First-principles data

gaseous CFCl, name: chlorofluoromethylene by CCSD(T)//ωB97X-D3(BJ) (remark: not checked against measurements) → vertical electron affinity 0.49 eV, anion vertical detachment energy 1.52 eV
gaseous Mo(EtCp)(CO)2(NO), name: dicarbonyl(ethylcyclopentadienyl)(nitrosyl)molybdenum by ωB97M-V//ωB97X-D3(BJ) (remark: not checked against measurements) → vertical electron affinity 0.18 eV, adiabatic electron affinity 0.83 eV, anion vertical detachment energy 1.63 eV
gaseous Ni(PF3)3, name: tris(trifluorophosphine)nickel by ωB97M-V//ωB97X-D3(BJ) (remark: not checked against measurements) → vertical electron affinity 1.16 eV, adiabatic electron affinity 1.62 eV, anion vertical detachment energy 2.03 eV
gaseous RuI2(CO), name: carbonyldiiodoruthenium by B2GP-PLYP-D3(BJ)//ωB97X-D3(BJ) (remark: not checked against measurements; probably a little low, as the bonds to iodine come out too short) → vertical electron affinity 3.25 eV, anion vertical detachment energy 3.44 eV